First-principles data

When an O atom (bonded to 1 In, 1 Ga and 1 Zn; 2.90 Å from the defect) at an O vacancy holding one H (charge +1; as H on metal; the missing O was bonded to 1 In and 2 Ga; nearest metals In at 1.9 Å, Ga at 2.4 Å, Ga at 2.7 Å, Zn at 3.2 Å and Zn at 3.3 Å) in a-InGaZnO (In:Ga:Zn = 2:1:1) is calculated with HSE06 on r2SCAN geometries (remark: such values missed their lab check; a learned potential made the glass), the NQCC C_Q for ¹⁷O is 4.84 MHz.